According to r²SCAN, Ga impurity at the fcc-Cu Σ13(320)[001] STGB (substituting on the most open Cu site, one solute atom per 0.69 nm²) (remark: this method missed its lab check) has a segregation energy from a substitutional site in bulk Cu (negative if bound) of -0.20 eV.